Simulation summary

Formula, Symmetry, Functional, Net moment [μB per atom]
Mn2Cu9Sb, "P4/mmm, tetragonal", GGA-PBEsol, 0.7